Calculated properties

When Mg2Cd (Cmcm) (+2.4% uniaxial strain along [010], other dimensions held) is calculated with DFT (PBE), the density of electronic states g(E) within roughly 0.2 eV on either side of the Fermi level is 0.339 states/eV per atom, the strain energy is 2.688 meV atom⁻¹ and the uniaxial stress (tension positive) is 1.665 GPa. We ran DFT (PBEsol) on PtGa2 (I4/mcm) and found that its density of electronic states g(E) within roughly 0.2 eV on either side of the Fermi level is 0.393 states/eV per atom. We ran DFT (PBEsol) on TiNbRu4NiAl3 (Amm2) and found that its density of electronic states g(E) within roughly 0.2 eV on either side of the Fermi level is 0.422 states/eV per atom. When β-lithium aluminide (Fd-3m) (+1% biaxial strain in the (111) plane) is calculated with DFT (r2SCAN), the density of electronic states g(E) within roughly 0.2 eV on either side of the Fermi level is 0.136 states/eV per atom, the strain energy is 1.281 meV atom⁻¹ and the average in-plane stress (σ_xx + σ_yy)/2 (tensile > 0) is 1.279 GPa. When FeCoB2 (Amm2) (+1% uniaxial strain along [100]) is calculated with DFT (PBE), the density of electronic states g(E) within roughly 0.2 eV on either side of the Fermi level is 0.642 states/eV per atom, the mean Fermi velocity ⟨v_F⟩ is 1.991 10⁵ m/s, the degree of spin polarisation around E_F is -28.52 %, the largest local magnetic moment (spin contribution) is 0.944 Bohr magnetons, the strain energy is 0.673 meV atom⁻¹ and the uniaxial stress (tension positive) is 2.468 GPa. When Pd2CuAl (P-6m2) (at 4 GPa) is calculated with rev-vdW-DF2, the density of electronic states g(E) within roughly 0.2 eV on either side of the Fermi level is 0.499 states/eV per atom. When NaMoO2 (R-3m) (+1.5% biaxial strain in the (11-20) plane) is calculated with DFT-LDA, the density of electronic states g(E) within roughly 0.2 eV on either side of the Fermi level is 0.269 states/eV per atom and the mean Fermi velocity ⟨v_F⟩ is 6.202 10⁵ m/s. When CuCo2Ni (Pmm2) is calculated with DFT (PBEsol), the density of electronic states g(E) within roughly 0.2 eV on either side of the Fermi level is 1.099 states/eV per atom, the mean Fermi velocity ⟨v_F⟩ is 2.528 10⁵ m/s, the degree of spin polarisation around E_F is -68.97 % and the largest local magnetic moment (spin contribution) is 1.776 Bohr magnetons. We ran DFT-LDA on SnSb7 (R3m) and found that its density of electronic states g(E) within roughly 0.2 eV on either side of the Fermi level is 0.338 states/eV per atom. We ran WC on MnCuZnAl (P4mm) (at 8 GPa) and found that its density of electronic states g(E) within roughly 0.2 eV on either side of the Fermi level is 0.431 states/eV per atom, its mean Fermi velocity ⟨v_F⟩ is 4.339 10⁵ m/s, its degree of spin polarisation around E_F is -27.41 % and its largest local magnetic moment (spin contribution) is 2.312 Bohr magnetons. When Hf2NbO6 (P-3m1) is calculated with PW91, the density of electronic states g(E) within roughly 0.2 eV on either side of the Fermi level is 0.684 states/eV per atom. We ran DFT (PBEsol) on Ru2NiCu2 (Immm) and found that its density of electronic states g(E) within roughly 0.2 eV on either side of the Fermi level is 0.743 states/eV per atom. When VTa2NbC4 (Pmm2) is calculated with DFT (r2SCAN) (remark: doubtful: the average over energy may be far from the value at the Fermi level itself, and can even change the other way), the density of electronic states g(E) within roughly 0.2 eV on either side of the Fermi level is 0.402 states/eV per atom. When FeNi3 (P4/mmm) is calculated with vdW-DF2, the density of electronic states g(E) within roughly 0.2 eV on either side of the Fermi level is 1.129 states/eV per atom, the mean Fermi velocity ⟨v_F⟩ is 2.831 10⁵ m/s, the degree of spin polarisation around E_F is -70.44 % and the largest local magnetic moment (spin contribution) is 2.572 Bohr magnetons. In experiments on Fe0.25Ni0.75 (Pm-3m), the ordered moment is 3.1 μB (single crystal, for Fe, 300 K, atomically ordered, neutron scattering). When TaNb2N3 (P-3m1) is calculated with DFT (PBE), the density of electronic states g(E) within roughly 0.2 eV on either side of the Fermi level is 0.457 states/eV per atom. We ran PBE+D3(BJ) on PtNbSe2Te2 (P3m1) and found that its density of electronic states g(E) within roughly 0.2 eV on either side of the Fermi level is 0.566 states/eV per atom. When PtAu (P-6m2) (+1% uniaxial strain along [0001], other dimensions held) is calculated with WC, the density of electronic states g(E) within roughly 0.2 eV on either side of the Fermi level is 0.512 states/eV per atom and the mean Fermi velocity ⟨v_F⟩ is 7.294 10⁵ m/s. When LaInGa (P-6m2) (-1.5% biaxial strain in the (10-10) plane) is calculated with DFT (PBEsol), the density of electronic states g(E) within roughly 0.2 eV on either side of the Fermi level is 0.576 states/eV per atom, the mean Fermi velocity ⟨v_F⟩ is 4.883 10⁵ m/s, the strain energy is 5.187 meV atom⁻¹ and the average in-plane stress (σ_xx + σ_yy)/2 (tensile > 0) is -2.024 GPa. We ran PW91 on Li2AuTl (F-43m) and found that its density of electronic states g(E) within roughly 0.2 eV on either side of the Fermi level is 0.318 states/eV per atom and its mean Fermi velocity ⟨v_F⟩ is 9.883 10⁵ m/s. When Hf4PtZn (C2/m) is calculated with DFT (r2SCAN), the density of electronic states g(E) within roughly 0.2 eV on either side of the Fermi level is 0.584 states/eV per atom. We ran PBE+rVV10L on MnTe (P63/mmc) (+1.5% biaxial strain in the (11-20) plane, other dimensions held) (remark: doubtful) and found that its density of electronic states g(E) within roughly 0.2 eV on either side of the Fermi level is 0.294 states/eV per atom. We ran DFT (PBEsol) on IrNi (P4/mmm) and found that its density of electronic states g(E) within roughly 0.2 eV on either side of the Fermi level is 1.214 states/eV per atom, its mean Fermi velocity ⟨v_F⟩ is 3.944 10⁵ m/s, its Hill-averaged shear modulus G_H is 145.5 GPa, its aggregate Young's modulus Y (VRH) is 377.3 GPa, its elastic modulus C11 is 510.2 GPa and its elastic modulus C12 is 202.1 GPa. When CrPC (R-3m) (at 2 GPa) is calculated with vdW-DF-cx, the density of electronic states g(E) within roughly 0.2 eV on either side of the Fermi level is 0.678 states/eV per atom. When hexagonal close-packed iridium (+3% biaxial strain in the (11-20) plane) is calculated with DFT (PBE), the density of electronic states g(E) within roughly 0.2 eV on either side of the Fermi level is 1.318 states/eV per atom, the strain energy is 51.80 meV atom⁻¹ and the average in-plane stress (σ_xx + σ_yy)/2 (tensile > 0) is 17.96 GPa.